compound & space group & method & result \\
\hline
HfTaNbWSi$_{2}$ & Ama2, #40 & r²SCAN+rVV10 & D(E) averaged from about 0.4 eV below to about 0.4 eV above E$_{F}$ 0.587 states/eV per atom \\
La$_{6}$HfSc$_{2}$ & C2/m, #12 & AM05 & D(E) averaged from about 0.4 eV below to about 0.4 eV above E$_{F}$ 1.429 states/eV per atom \\
Fe$_{2}$Al$_{3}$Sn & Fd$\bar{3}$m, #227 & DFT-PBEsol & D(E) averaged from about 0.4 eV below to about 0.4 eV above E$_{F}$ 0.714 states/eV per atom; Hill-averaged shear modulus G$_{H}$ 45.91 GPa; Young's modulus E in the Hill approximation 123.9 GPa; elastic stiffness c11 241.4 GPa; elastic stiffness c12 84.42 GPa; elastic stiffness c44 31.57 GPa \\
Ti$_{6}$C$_{5}$S & C2/m, #12 & DFT-HSE06 & D(E) averaged from about 0.4 eV below to about 0.4 eV above E$_{F}$ 0.219 states/eV per atom \\